Simulation summary

At the DFT-PBE level, Co3Cu2Ru in P3m1, no. 156 shows an electronic DOS in a window of about ±0.2 eV centered on the Fermi energy of 0.914 states/eV per atom, a spin polarization near EF of -27.74 % and a largest local magnetic moment (spin contribution) of 1.671 Bohr magnetons.
At the DFT-r2SCAN level, Hf2Zr2C3N in R-3m (+0.5% biaxial strain in the (0001) plane) shows an electronic DOS in a window of about ±0.2 eV centered on the Fermi energy of 0.136 states/eV per atom, a strain energy per atom of 0.989 meV per atom and a mean in-plane stress σ∥ (positive = tensile) of 2.696 GPa.
At the DFT-PBE level, gamma-CMo shows an electronic DOS in a window of about ±0.2 eV centered on the Fermi energy of 0.213 states/eV per atom and a mean Fermi velocity ⟨vF⟩ of 5.598 10⁵ m/s.
According to DFT (LDA), Ba2O6PbSn in P4/mmm, no. 123 (remark: doubtful) has an electronic DOS in a window of about ±0.2 eV centered on the Fermi energy of 0.056 states/eV per atom.
According to DFT-r2SCAN, NbS2Se2Ta in P3m1, no. 156 has an electronic DOS in a window of about ±0.2 eV centered on the Fermi energy of 0.799 states/eV per atom.
At the DFT-PBE level, AgAuHg2 in Fm-3m, no. 225 (lattice fixed to that of AuAgGa2) shows an electronic DOS in a window of about ±0.2 eV centered on the Fermi energy of 0.283 states/eV per atom, a single-crystal elastic constant C11 of 145.2 GPa, a single-crystal elastic constant C12 of 148.8 GPa and a single-crystal elastic constant C44 of 48.64 GPa.
According to DFT-r2SCAN, Ge2Pd2Th in I4/mmm, no. 139 has an electronic DOS in a window of about ±0.2 eV centered on the Fermi energy of 0.424 states/eV per atom, a Voigt–Reuss–Hill shear modulus of 48.89 GPa, an E_Hill of 131.3 GPa, a single-crystal elastic constant C11 of 193.2 GPa, a single-crystal elastic constant C12 of 95.77 GPa and a single-crystal elastic constant C13 of 120.0 GPa.
At the DFT (LDA) level, MoN2Ta in P-6m2, no. 187 (external pressure of 2 GPa) shows an electronic DOS in a window of about ±0.2 eV centered on the Fermi energy of 0.398 states/eV per atom.
At the PBE+D3 level, CuGa2SiN4 in P-6m2 (+2.25% biaxial strain in the (0001) plane) shows an electronic DOS in a window of about ±0.2 eV centered on the Fermi energy of 0.192 states/eV per atom.
At the DFT-r2SCAN level, CCrSiTi in R3m, no. 160 (ε_[0001] = -3%, uniaxial) shows an electronic DOS in a window of about ±0.2 eV centered on the Fermi energy of 0.786 states/eV per atom, a mean Fermi velocity ⟨vF⟩ of 2.411 10⁵ m/s, a strain energy per atom of 6.708 meV per atom and an axial stress under uniaxial loading (tensile positive) of -6.155 GPa.
According to DFT-PBE, PtSi in P2_13, no. 198 (lattice fixed to that of CoSi) (remark: doubtful) has an electronic DOS in a window of about ±0.2 eV centered on the Fermi energy of 0.253 states/eV per atom.
At the r2SCAN+rVV10 level, an ultrathin sheet of NiPS4 shows an electronic DOS in a window of about ±0.2 eV centered on the Fermi energy of 0.541 states/eV per atom.